DFT results

| Formula | Space group | Method | Energy of mixing from VPd3 and VNi3 in the Pm-3m structure [meV/atom] | Poisson's ratio (Hill average) | Longitudinal speed of sound in a polycrystal [km/s] | Transverse speed of sound in a polycrystal [km/s] | Elastic Debye temperature [K] |
|---|---|---|---|---|---|---|---|
| PdNi5V2 | I4/mmm, tetragonal | DFT-PBEsol | 38.90 | 0.307 | 6.318 | 3.333 | 492.0 |